Calculated properties

[DFT (r2SCAN)] yttrium niobate (C2/m): a = 13.48 Å, cell length b = 3.975 Å, c lattice constant = 7.140 Å, density = 4.448 g cm⁻³, mean nearest-neighbour distance = 1.969 Å, β angle of the conventional unit cell = 106.3 deg [measured: YNbO4 (C2/c): density 5.52 g/cm³]
[hybrid DFT (HSE06)] MgCd₃Hg₂Te₆ (P3m1): a = 4.628 Å, c lattice constant = 22.71 Å, density = 6.022 g cm⁻³, mean nearest-neighbour distance = 2.831 Å
[DFT (r2SCAN)] Zr₂Ti₂BiSb (I4mm): a = 4.011 Å, c lattice constant = 15.79 Å, density = 7.959 g cm⁻³, mean nearest-neighbour distance = 2.884 Å
[DFT (r2SCAN)] MgYNi₂Ga₂ (C2/m): a = 7.206 Å, cell length b = 4.157 Å, c lattice constant = 6.652 Å, density = 6.168 g cm⁻³, mean nearest-neighbour distance = 2.566 Å, average distance from Y to its 14 nearest neighbors = 3.165 Å
[DFT (r2SCAN)] ordered CaCu₂Se₀.₅S₁.₅ (Cm): a = 14.80 Å, cell length b = 3.937 Å, c lattice constant = 6.830 Å, density = 4.782 g cm⁻³, mean nearest-neighbour distance = 2.459 Å, β angle of the conventional unit cell = 117.3 deg
[DFT (r2SCAN)] ordered In₀.₈Al₀.₂P₀.₈As₀.₂ (Imm2): a = 4.136 Å, cell length b = 4.147 Å, c lattice constant = 29.30 Å, density = 4.528 g cm⁻³, mean nearest-neighbour distance = 2.516 Å
[DFT (PBEsol)] Sn3Si6C (Imm2), +1% biaxial strain in the (001) plane: a = 3.928 Å, cell length b = 3.953 Å, c lattice constant = 28.04 Å, density = 4.093 g cm⁻³, mean nearest-neighbour distance = 2.344 Å, minimum first-shell distance around C = 2.126 Å
[DFT (r2SCAN)] CaTi₂Ir₂ (I4/mmm), at 5 GPa: a = 4.173 Å, c lattice constant = 10.76 Å, density = 9.225 g cm⁻³, mean nearest-neighbour distance = 2.656 Å, minimum first-shell distance around Ti = 2.516 Å, maximum distance from Ti to its first-shell neighbors = 2.516 Å
[DFT (r2SCAN)] In₂GaP₃ (R3): a = 7.027 Å, c lattice constant = 20.06 Å, density = 4.556 g cm⁻³, mean nearest-neighbour distance = 2.442 Å
[DFT (r2SCAN)] MoPAs (Cmc2₁), -1.5% (001) biaxial strain: a = 3.155 Å, cell length b = 11.34 Å, c lattice constant = 5.210 Å, density = 7.195 g cm⁻³, mean nearest-neighbour distance = 2.343 Å, minimum first-shell distance around P = 2.286 Å
[DFT (r2SCAN)] stannite Ag₂CdSnSe₄: a = 6.008 Å, c lattice constant = 12.43 Å, density = 5.647 g cm⁻³, mean nearest-neighbour distance = 2.598 Å, minimum first-shell distance around Cd = 2.679 Å, maximum distance from Cd to its first-shell neighbors = 2.679 Å [measured: Ag2CdSnSe4 (orthorhombic, Cmc21): density 5.821 g/cm³ (calculated from X-ray lattice parameters)]
[DFT (r2SCAN)] HfTiNbN₃ (I4mm): a = 3.113 Å, c lattice constant = 13.30 Å, density = 9.305 g cm⁻³, mean nearest-neighbour distance = 2.136 Å, average distance from Hf to its 6 nearest neighbors = 2.196 Å
[r2SCAN+D3(BJ)] SnPtS₂Te₂ (P2/m): a = 6.152 Å, cell length b = 3.853 Å, c lattice constant = 6.573 Å, density = 6.800 g cm⁻³, mean nearest-neighbour distance = 2.533 Å, β angle of the conventional unit cell = 97.13 deg
[DFT (r2SCAN)] SrRu₂GeAs (I4mm): a = 4.254 Å, c lattice constant = 10.62 Å, density = 7.555 g cm⁻³, mean nearest-neighbour distance = 2.608 Å, average distance from As to its 4 nearest neighbors = 2.419 Å
[DFT (r2SCAN)] SnSSe (I41md), +1% uniaxial strain along [110]: a = 7.582 Å, c lattice constant = 10.66 Å, density = 4.981 g cm⁻³, mean nearest-neighbour distance = 2.624 Å, minimum first-shell distance around S = 2.591 Å, maximum distance from S to its first-shell neighbors = 2.609 Å
[DFT (r2SCAN)] Sc₂Te (I4/mmm): a = 4.110 Å, c lattice constant = 16.09 Å, density = 5.316 g cm⁻³, mean nearest-neighbour distance = 2.926 Å